Ga2Mg6N (space group Fm-3m), (111) surface plane, 14.9-Å-thick slab; MS-PBEl (remark: doubtful: it includes the strain energy of another functional's geometry); surface energy 0.74 J/m²
BaPtTe (space group P63/mmc); HSE; computed band gap 0.00 eV
N5Zr4, film with its surfaces parallel to the (100) planes, thickness ≈ 11 Å; r²SCAN; density of states within about 0.2 eV of the Fermi level 0.154 states/eV per atom
Mg4PtCu (space group I422); GGA-PBEsol; density of states within about 0.2 eV of the Fermi level 0.432 states/eV per atom; shear modulus (Hill average) 29.68 GPa; Young's modulus (Hill average) 78.26 GPa; elastic constant C11 95.66 GPa; elastic constant C12 75.21 GPa; elastic constant C13 41.53 GPa
weissbergite (TlSbS2) (space group P-1); GGA-PBEsol; formation energy -0.34 eV per atom
TaW2MoSe8 (space group Cm), Te substituting for Se (site 8 of 8), 6.25% Te; rVV10; density of states within about 0.4 eV of the Fermi level 0.302 states/eV per atom
Zr2C (space group R-3m), (11-20) surface, 5.0 Å film; r²SCAN; surface energy 2.51 J/m²
Mg2Sr3 (space group P4/mbm), La at the Sr position (14-fold site), 1 in every 24 substituted; r²SCAN; lattice constant a 9.252 Å; lattice constant c 4.948 Å; mean distance from the doped site to its 14 nearest neighbours 4.115 Å; change in volume per atom -0.808 %
CoMn2S4 (space group C2/m); r²SCAN (remark: not the ground state; doubtful: the cell isn't fully relaxed); formation energy -0.77 eV per atom
AlGaHf (space group P4/nmm), (001) surface plane, 7.0-Å-thick slab; r²SCAN; mean distance to the nearest neighbour 2.732 Å; distance between the film's outermost nuclei 4.521 Å; shortest distance between two atoms 2.732 Å
Ta2AlC MAX phase (space group P63/mmc), Ge substituting for Al, 1 in 8; GGA-PBEsol; substitution energy 0.29 eV
Co2La4Mg3 (space group P2/m); AM05; density of states within about 0.4 eV of the Fermi level 0.955 states/eV per atom
GaAl5N5P (space group Cm), neutral N vacancy (site 5 of 5), 36-atom cell; r²SCAN; mean outward shift of the defect site's first shell of neighbours 0.027 Å; largest shift of a host atom 0.240 Å
ErSeI (space group Pmmn); HSE06+D3(BJ) (remark: not the ground state); magnetic moment 1.00 μB per atom
Al5CoPd4 (space group P4/mmm), (110) surface plane, 8.5-Å-thick slab; r²SCAN (remark: doubtful); surface energy 1.47 J/m²
ordered In0.5Al0.5As0.25Sb0.75 (space group P3m1); GGA-PBEsol (remark: without LO-TO splitting); highest zone-center phonon 341 cm⁻¹
Au3Cu2Zn3 (space group P-62m), (10-10) surface, 6.0 Å film; HSE (remark: doubtful); density of states within about 0.2 eV of the Fermi level 0.281 states/eV per atom
Rh3Sc (space group Pm-3m), (111) surface plane, 9.0-Å-thick slab; rVV10; density of states within about 0.2 eV of the Fermi level 0.969 states/eV per atom
AlHfPt (space group P-62m), (10-10) surface plane, 12.3-Å-thick slab; GGA-PBEsol; surface energy 2.30 J/m²
MnP-type platinum monogermanide (space group Pnma), (110) surface plane, 7.8-Å-thick slab; HSE (remark: doubtful: it includes the strain energy of another functional's geometry); surface energy 1.37 J/m²
Al6AsGaP6 (space group R3m), neutral vacancy on the P sublattice (site 2 of 6), simulation box of 42 atoms; r2SCAN+D4 (remark: doubtful: the moment doesn't fit the electron count, so bands are partly filled on this k-mesh); net spin moment of the cell 0.875 μB; largest spin moment on one atom 0.095 μB
Au2InLa3Mg3 (space group P-62m), (10-10) surface plane, 19.6-Å-thick slab; r2SCAN+SOC; work function 2.79 eV
ordered Ta1.75Nb0.25N (space group P3m1), neutral Ta self-interstitial, 48-atom host supercell, chemical potentials taken from the elemental phases; PET-OMat-S (machine-learned potential); formation energy 8.95 eV
InZnZr2 (space group I4/mmm), (100) surface plane, 6.5-Å-thick slab; HSE; work function 3.74 eV